* bare Ru(0001), Nb atom (bonded to 5 Cl, and to 3 Ru of the surface) of intact adsorbed NbCl5, coverage 0.99 per nm²: r2SCAN+rVV10 minimum Nb–Cl bond length 2.37 angstrom, longest Nb–Cl bond 2.64 angstrom, shortest adsorbate–surface Nb–Ru distance 2.47 angstrom, longest Nb–Ru bond length to the surface 2.95 angstrom, vertical offset Δz from the highest non-H atom of the pre-adsorption surface 2.2 angstrom
* the reaction SiClF3* → SiClF2* + F* on Si-terminated CoSi2(111): r2SCAN+rVV10//rev-vdW-DF2 (remark: not checked against measurements) reaction energy with each species adsorbed separately -0.58 eV
* baddeleyite (ZrO2), substitutional lithium on the zirconium site (LiZr), spin-polarized, total moment 1 μB at charge state -2 and 0 μB at charge state -3: HSE06 (remark: one charge is never the lowest (negative U); from an extrapolated curve; such barriers missed their lab check, and real ones can be far lower) Eb (Marcus), electron capture, q = -2 1.20 eV
* W (#223), F bound to a monovacancy, the lowest of the inequivalent W sites, F next to 3 W, including the vacancy's formation, F taken from HF with release of H2: r2SCAN (remark: not checked against measurements) solution energy E_sol excluding zero-point energy 5.26 eV, solution energy E_sol including zero-point energy 5.20 eV
* amorphous In-Ga-Zn oxide (In:Ga:Zn = 1:3:2), O atom (of a hydroxyl; neighbours Zn at 2.08 Å (which has 5 O), In at 2.27 Å (6 O), In at 2.32 Å (6 O); H at 0.971 Å; 0.97 Å from the defect) at interstitial H (charge +1; as a hydroxyl; nearest metals Zn at 2.4 Å, In at 2.5 Å, In at 2.8 Å, Ga at 2.9 Å and Zn at 2.9 Å): LAK ΔSCF on r2SCAN geometries (remark: a learned potential made the glass; without the cell's charged background, about 0.2 eV higher per unit of positive charge) O 1s BE shift vs. mean O BE of the defect-free film 1.76 eV
* non-crystalline SiO2 with 4.1 surface OH groups per square nanometer, reaction O-H* + HfCp(NMe2)3 → O-Hf(C5H5)(NMe2)2* + HNMe2 (HfCp(NMe2)3 = (cyclopentadienyl)tris(dimethylamido)hafnium) at a full inhibitor layer of butyltrihydroxysilane (bound by Si(nBu)(OH)3 + H* → SiC4H11O2* + H2O; 2.8 per nm²), less one molecule per cell,, A = 1.45 nm² per cell: r2SCAN+rVV10 (remark: one patch of a glass that a learned potential made; the slab has a lower form) Bader charge of the reacting O atom at the transition state -1.59 e, Bader charge of the reacting H atom at the transition state 0.47 e, Bader charge of the reacting Hf atom at the transition state 2.38 e, Bader charge of the reacting N atom at the transition state -1.19 e
* an isolated pair of neutral He and W atoms, lowest electronic state found, relative to the separate atoms: scalar-relativistic ωB97M-V (remark: not checked against measurements; lacks spin-orbit coupling, which matters here) interaction potential at an internuclear distance of 2 Å 0.603 eV, interaction potential at an internuclear distance of 2.2 Å 0.388 eV, interaction potential at an internuclear distance of 2.4 Å 0.261 eV, interaction potential at an internuclear distance of 2.6 Å 0.177 eV, interaction potential at an internuclear distance of 2.8 Å 0.119 eV, interaction potential at an internuclear distance of 3 Å 0.078 eV
* gas-phase ion-pair formation e⁻ + LaCl2(NHMe) → LaCl(NHMe)⁺ + Cl⁻ + e⁻: r2SCAN-D4//ωB97X-D3(BJ) (remark: not checked against measurements) thermodynamic energy threshold E_thr at 0 K 7.04 eV
* RuAl (#221), unsupported 2.95-nm-thick nanosheet with (110) faces, made, slab of 14 atomic layers, ordered N adlayer (7.9 atoms/nm²) on the top surface: r2SCAN (remark: this method missed its lab check on elements' work functions; magnetic here, unlike the bulk, perhaps spuriously) (Φ_top + Φ_bottom)/2 5.27 eV
* La2AuP2O (#12), r2SCAN-optimized geometry with lattice parameters b < c < a: r2SCAN + Boltzmann transport with a constant relaxation time (remark: this method missed its lab check on Hall coefficients for a constant mean free path; its Fermi surface is small, so slight doping could change this greatly; it has a gap, or nearly one, in some functional, so may be no metal; a component's sign depends on the scattering that is assumed; so anisotropic that a polycrystal's value can lie far from the mean) direction-averaged ordinary low-field Hall coefficient RH at 295 K (negative for electrons) -158 ×10⁻¹⁰ m³/C
* La2MgCu2 (#127), r2SCAN-relaxed structure: r2SCAN with spin–orbit coupling ρ₀λ product along a (constant mean free path approximation) 17.5 ×10⁻¹⁶ Ω m², product of bulk resistivity and electron mean free path for current along c, with constant mean free path 15.2 ×10⁻¹⁶ Ω m², ρ0λ from the directionally averaged conductivity in the constant-mean-free-path approximation 16.7 ×10⁻¹⁶ Ω m²
* amorphous Ga2O3, Ga atom (bonded to 4 O; 3.59 Å from the defect) at an O vacancy holding two H (charge +2; as one H on metal and a hydroxyl; the missing O was bonded to 4 Ga; nearest metals Ga at 1.8 Å, Ga at 2.1 Å, Ga at 2.2 Å, Ga at 2.4 Å and Ga at 3.3 Å): LAK on r2SCAN geometries (remark: such values missed their lab check; a learned potential made the glass) C_Q (e²qQ/h) of ⁷¹Ga -17.8 MHz
* InGaZnO4 (amorphous, quench rate = 3 K/ps), O atom (bonded to 2 Ga and 2 Zn at 1.87 to 2.13 Å), sample 2, generated by quenching, no defect introduced: r2SCAN (remark: such values missed their lab check; a learned potential made the glass) NQCC C_Q for ¹⁷O -2.96 MHz, η (EFG) 0.17
* GaN, hydrogen–zinc complex (H(i)–Zn(Ga)), charge 0, C3v symmetry, local vibrational mode: the highest of 3, mainly a stretch of N-H: r2SCAN harmonic frequency shift on replacing the defect's hydrogen with deuterium -956.4 cm^-1, harmonic frequency ratio r = ω(H)/ω(D) for deuterium substitution of the defect's hydrogen 1.374, isotopic shift in harmonic frequency on replacing ¹⁴N with ¹⁵N at a site 1.01 Å from the defect's H -6.6 cm^-1
* non-crystalline Al2O3 with 7.2 surface OH groups per square nanometer, reaction O-H* + AlMe2(OiPr) → O-AlMe2* + iPrOH (AlMe2(OiPr) = isopropoxodimethylaluminium) at a full inhibitor layer of (dimethylamino)trimethylsilane (bound by SiMe3(NMe2) + H* → SiC3H9* + C2H7N; 2.7 per nm²), A = 1.11 nm² per cell: rev-vdW-DF2//r2SCAN+rVV10 (remark: not checked against measurements; one patch of a glass that a learned potential made; the slab has a lower form; the top may be a constrained point on the way into the layer) apparent barrier (transition state vs. separated reactants) -0.11 eV, ΔE‡ shift of the TS level by the inhibitor (inhibited − uninhibited, best site on each) 2.04 eV
* the gas-phase dissociative ionization e⁻ + GeBr3I → GeBr2I⁺ + Br + 2 e⁻: r2SCAN-D4//ωB97X-D3(BJ) (remark: not checked against measurements) thermodynamic energy threshold E_thr at 0 K 10.94 eV